- scandium oxyiodide (ScOI), ultrathin sheet: DFT-PBEsol electron affinity (EA) 3.7 eV
- KHfO3 (C2/c), (001) surface, 8.3 Å film: rMS-RPBEl electron affinity (EA) 1.7 eV
- Rb2SrSnTe4 (I-42m), (001) surface, 11.9 Å film: rev-vdW-DF2 electron affinity (EA) 4.2 eV
- rhombohedral cesium hexafluoroaurate (CsAuF6) (R-3m), (11-20) face, 12.1 Å thin film: r²SCAN+rVV10 electron affinity (EA) 6.3 eV
- trigonal GaHSiSr (P3m1), (11-20) face, 4.2 Å thin film: DFT-r2SCAN electron affinity (EA) 3.1 eV
- tetragonal sodium aluminium hydride, (101) face, 13.5 Å thin film: HISS electron affinity (EA) 0.8 eV
- NiBi2F8, Sn substituting for Bi in a sheet, 1 in 6: r²SCAN+rVV10 (remark: not the ground state; doubtful) electron affinity (EA) 5.5 eV
- trigonal ordered Cs0.5K0.5ZnAs (P-3m1), (11-20) face, 8.4 Å thin film: DFT-HSE06 electron affinity (EA) 2.1 eV
- rhombohedral ordered Mg0.4Cd0.6S0.8Te0.2 (R3m), (11-20) face, 8.3 Å thin film: r²SCAN+rVV10 electron affinity (EA) 3.9 eV
- Li2TlCl3 (Immm), (010) surface, 5.1 Å film: r²SCAN+SOC electron affinity (EA) 2.7 eV
- tetragonal BiBrSr4Te2 (I4/mmm), (100) face, 9.9 Å thin film: AM05 electron affinity (EA) 1.8 eV
- trigonal CsTeTl (P3m1), (11-20) face, 9.9 Å thin film: DFT-HSE06 electron affinity (EA) 1.7 eV
- AsISr2, film with its surfaces parallel to the (11-20) planes, ~9 Å thick, indexed on the ordered crystal's axes, outermost As replaced by N: DFT-PBEsol electron affinity (EA) 1.7 eV
- rhombohedral GaGeSe (R-3m), ultrathin sheet, number of layers: 1: HSE06+D3 electron affinity (EA) 4.0 eV
- monoclinic ordered W0.5Mo0.5S1.5Se0.5 (C2/m), ultrathin sheet, 3-layer: SCAN+rVV10 (remark: doubtful) electron affinity (EA) 4.0 eV
- orthorhombic ordered Mg0.4Cd0.6Se0.4Te0.6 (Imm2), (010) face, 8.9 Å thin film: mBEEF electron affinity (EA) 4.0 eV
- CrFrSe2, film with its surfaces parallel to the (11-20) planes, around 8 Å in thickness, indices relative to the ordered structure's axes: DFT-r2SCAN electron affinity (EA) 2.8 eV
- Cu2InAlS4 (I-42m), (100) surface, 10.8 Å film: DFT-HSE06 electron affinity (EA) 3.7 eV
- AcLaS4, film with its surfaces parallel to the (010) planes, ~8 Å thick, indexed on the ordered crystal's axes, outermost Ac replaced by Y: DFT-HSE06 electron affinity (EA) 3.0 eV
- orthorhombic ordered Hg0.4Zn0.6Se0.8Te0.2 (Imm2), (010) face, 8.4 Å thin film: DFT-PBEsol electron affinity (EA) 4.3 eV
- Rb2Na3Br5 (C2/m), (010) surface, 8.9 Å film: r²SCAN+D3(BJ)-ATM electron affinity (EA) 1.6 eV
- orthorhombic copper cadmium germanium selenide (Cu2CdGeSe4) (Pmn21), (010) face, 13.7 Å thin film: r²SCAN+rVV10 electron affinity (EA) 4.9 eV
- ScCoH3 (Cmcm), (100) surface, 6.9 Å film: DFT (LDA) electron affinity (EA) 3.1 eV
- monoclinic ordered WS1.5Se0.5 (Pc), ultrathin sheet, 2-layer: DFT-PBEsol (remark: doubtful) electron affinity (EA) 3.5 eV
- monoclinic HfSSe (C2/m), ultrathin sheet, 2-layer: DFT (LDA) electron affinity (EA) 5.4 eV
- tetragonal lanthanum niobate, (101) face, 9.7 Å thin film: HSE12s electron affinity (EA) 0.9 eV
- rhombohedral ordered MgSe0.5Te0.5 (R3m), (11-20) face, 10.9 Å thin film: HSE12 electron affinity (EA) 3.1 eV
- tetragonal Br2Cl4Cs2Ir (I4/mmm), (100) face, 7.4 Å thin film: HSE12 (remark: doubtful: this k-mesh is coarse for a metal) electron affinity (EA) 5.5 eV
- orthorhombic As2BaCdSr (Cmc21), (100) face, 6.7 Å thin film: TM electron affinity (EA) 3.2 eV
- tetragonal Pb3S4SeSn2 (I4mm), (100) face, 4.2 Å thin film: optB88-vdW electron affinity (EA) 3.3 eV
- monoclinic cobalt trichloride (CoCl3) (C2/m), ultrathin sheet, number of layers: 1: r²SCAN+rVV10 electron affinity (EA) 5.4 eV
- hexagonal OSrTeZn (P63mc), (11-20) face, 8.3 Å thin film: HISS electron affinity (EA) 1.9 eV